Computed values

Q: What does LAK on r²SCAN geometries give for an O atom (bonded to 2 In and 1 Zn; 2.88 Å from the defect) at interstitial H (charge -1; as H on metal; nearest metals In at 1.8 Å, In at 2.9 Å, Zn at 3.3 Å, In at 3.4 Å and Zn at 3.5 Å) in amorphous InGaZnO4 of low density (5.24 g/cm³) (remark: such values missed their lab check; a learned potential made the glass; usually not the lowest form at this charge)?
A: The ¹⁷O C_Q is 3.83 MHz.